Calculated properties

[ωB97M-V/C-PCM//B3LYP-D4] Si–Sn bond oxidation by peracetic acid in water (SiH3–SnH3 cluster model of SiGeSn), 3 more waters included explicitly, 1 mol dm⁻³ etchant, oxidation proceeds stepwise (remark: this method missed its lab check; the change with temperature is unreliable): log10 of the reaction rate per bond in 1/s from the Eyring equation at 80 °C with 1 M etchant = -4.8
[DD-RSH-CAM] MgZnO2 (Pmc21), Li on Mg's site, an ordered alloy (remark: a further charge may be stable; this method missed its lab check): highest stable defect charge state = 1 e, lowest stable charge state = -1 e
[r2SCAN meta-GGA] amorphous InGaZnO4 cooled from the melt at 3 K/ps, In atom (bonded to 5 O; to 6 O without the defect; 3.98 Å from the defect) at an O vacancy with one H 4.4 Å away (charge +1; as H on metal; the missing O was bonded to 2 Ga and 1 Zn; the metals nearest to the vacant site are Ga at 1.8 Å, Ga at 2.0 Å, Zn at 2.7 Å, Zn at 2.9 Å and Zn at 3.2 Å) (remark: not checked against measurements; a learned potential made the glass; without the cell's charged background, about 0.2 eV higher per unit of positive charge; with the core hole its sign may differ): initial-state ΔBE(In 1s) vs. the In mean in the defect-free film = 0.07 eV, In 1s binding energy shift without final-state effects, relative to the same atom in the absence of the defect = 0.56 eV
[RPBE] Σ9 (221)[1-10] symmetric tilt grain boundary in fcc Cu, laterally clamped tension normal to the boundary at 0 K, bicrystal with 80 sites, least width 5.1 Å, boundary spacing 12 Å, 450 eV energy cutoff, clean bicrystal length as gauge length, tension counted positive (remark: not fully relaxed): normal stress σ_n (ε = 18%) = 8.2 GPa, normal stress σ_n (ε = 21%) = 8.1 GPa
[r2SCAN meta-GGA] Si vacancy with added H near the interface of pseudomorphic Si0.5Ge0.5 on Si(001), Si side of interface 1, d = 3.4 Å (remark: one site in one model; not checked against measurements): binding energy (positive if bound) relative to interstitial H 6.8 Å into the Si (Fermi level at the VBM of Si0.5Ge0.5) = 2.32 eV, binding energy (positive if bound) relative to interstitial H 6.8 Å into the Si (Fermi level at mid-gap of Si0.5Ge0.5) = 2.12 eV, binding energy (positive if bound) relative to interstitial H 6.8 Å into the Si (Fermi level at the CBM of Si0.5Ge0.5) = 1.71 eV
[r2SCAN meta-GGA] amorphous phase of In-Ga-Zn-O with 1:4:1 cation stoichiometry, 13 O atoms (those within 4 Å of the defect) at an O vacancy holding one H (charge -1; as H on metal; the missing O was bonded to 3 Ga; nearest metals Ga at 1.5 Å, Ga at 2.1 Å, Ga at 2.4 Å, Ga at 3.7 Å and Ga at 3.8 Å) (remark: not checked against measurements; a learned potential made the glass; metals trap two of the electrons, and in HSE06 such forms are almost never as stable as charge +1; without the cell's charged background, about 0.2 eV higher per unit of positive charge): average initial-state O 1s BE shift vs. the same atoms in the defect-free cell = 0.00 eV
[harmonic transition-state theory on optB88-vdW//rev-vdW-DF2] reaction Mo(PhMe)2* + O* → Mo(cyclo[C(CH2)CHCHCHCHCH])(PhMe)* + OH* on Mo(110) precovered with 9.1 O per nm², in-plane cell area 1.75 nm² (remark: the same calculation in rev-vdW-DF2 missed its lab check on clean surfaces' barriers; includes a transfer of charge that depends on the cell, and is probably overstated; the barrier may be too high, as the path starts above the reactants' lowest state; may be too fast, as any rise to the separated fragments isn't counted): log10 of the forward reaction rate per site in s⁻¹ at unit coverages and 200 °C = -8.2, log10 of the forward reaction rate per site in s⁻¹ at unit coverages and 300 °C = -4.7, log10 of the forward reaction rate per site in s⁻¹ at unit coverages and 400 °C = -2.3
[r2SCAN+rVV10] CoCp2 adsorbed on a free monolayer of WSe2, associative (non-dissociative) adsorption at 0.66 nm⁻² (remark: the gap nearly closes, so it's sensitive to the cell and method): E_def,surf = 0.00 eV, molecular deformation energy on adsorption = 0.01 eV, interaction energy (E_int) of the distorted fragments, adsorbate and surface = -0.51 eV, change in nonlocal dispersion energy on adsorption = -0.38 eV
[ωB97M-V/C-PCM//B3LYP-D4] the aqueous cleavage of the Y-O bond of Y(OH)2(H2O)-OY(OH)2(H2O) (a cluster model of Y2O3) by acid hydrolysis with H3O⁺, 3 further explicit waters, etchant at 1 mol/L, hydrolysis (remark: this method missed its lab check; the metal has fewer neighbors than in many solids, so may react far more easily than its film; the metal may hold too few waters; ωB97M-V's barriers on metals are below measured ones; forms with a further bridge, which can be much lower, were left out): Gibbs energy of activation at 25 °C taken as the largest increase from the reactants or any preceding minimum = 65.7 kJ mol⁻¹, log10 of the reaction rate per bond in 1/s from the Eyring equation at 25 °C with 1 M etchant = 1.3
[r2SCAN meta-GGA] N_O+H near the a-SiO2/a-InGaZnO4 interface (model 2), depth in a-InGaZnO4 = 6.4 Å, relative to interface 1 (remark: one site in one model; one charge is only metastable; the glass itself may hold the carrier; its depth differs with its charge; the same calculation in HSE06 missed its lab check): (+1/0) charge transition level above the VBM of amorphous InGaZnO4 = -0.09 eV
[rev-vdW-DF2] bare Ta(110), ordered monolayer of the alkyne C8H6 (R-C≡CH → RCC* + ½ H2, R = phenyl) (remark: this kind of calculation missed its lab check): SAM packing density with the lowest energy per adsorbate (3.72 vs 4.35 vs 5.21) = 3.72 molecules/nm²
[r2SCAN + harmonic transition-state theory] Ni2Al3 (P-3m1), Ar migration by the interstitial mechanism, in the slowest direction, along [001] (remark: not checked against measurements; one saddle of the network is mostly a move of host atoms, with an assumed prefactor; most of the impurity would be trapped at vacancies, so a measured diffusivity would be lower; reaching this path from the most stable site may cost more): log₁₀[D(100 °C)/(m² s⁻¹)] = -49.2, log₁₀[D(400 °C)/(m² s⁻¹)] = -29.7, log₁₀[D(800 °C)/(m² s⁻¹)] = -20.6, Arrhenius activation energy E_a of diffusion at 400 °C = 3.24 eV, log10 D_0 (D_0 in m²/s, T = 400 °C) = -5.4
[r2SCAN+rVV10 with spin–orbit coupling] a vacancy on an inner site of S in free-standing monolayer TiS3 (remark: a shallow level, mostly set by the cell's size; depends on the cell's size; the same atoms are lower as another defect; such values missed their lab check): (+/0) level relative to the valence band maximum = 0.30 eV, (+/0) level's depth below the conduction band minimum = 0.22 eV
[rev-vdW-DF2] sulfur atom adsorbed on the (110) surface of niobium, 1.6 S/nm², most stable site: height h of S above the top atoms of the bare surface = 1.70 Å, distance between S and the closest Nb atom = 2.43 Å, net Bader charge of S = -1.01 e
[PBEsol on HSE06 geometries] zinc-blende InP (F-43m), S on P's site next to a vacancy of In, charge 0, spin 1, about Cs symmetry, nucleus: P with 4 In at 2.56 to 2.57 Å, 4.07 Å from the atom with the most spin, mean of 2 alike (remark: the ground state is unsure; the isotropic part lacks core polarization; in a test radical the isotropic part was over 25% off the all-electron value): isotropic ³¹P hyperfine coupling constant = 15.3 MHz, anisotropic part of the ³¹P hyperfine tensor, (A∥ − a_iso)/2 = 8.50 MHz
[binary-encounter-Bethe (BEB) theory on G0W0 levels//ωB97X-D3(BJ)] gaseous BH3(SMe2), name: (dimethyl sulfide)trihydridoboron (remark: not checked against measurements): total ionization cross section at an incident electron energy of 12 eV = 0.498 Å², total ionization cross section at an incident electron energy of 15 eV = 1.98 Å², total ionization cross section at an incident electron energy of 20 eV = 5.15 Å², total ionization cross section at an incident electron energy of 30 eV = 9.64 Å², total ionization cross section at an incident electron energy of 50 eV = 12.9 Å², total ionization cross section at an incident electron energy of 70 eV = 13.4 Å²